Simulation summary

Q: What does RPBE give for interstitially dissolved H at the [11̄0] symmetric tilt Σ3 (111) grain boundary in CsCl-type RhAl (one solute per 0.61 nm² of boundary area) (remark: not checked against measurements)?
A: The segregation energy from an interstitial site in bulk RhAl (negative if bound) (most stable site) is -0.85 eV.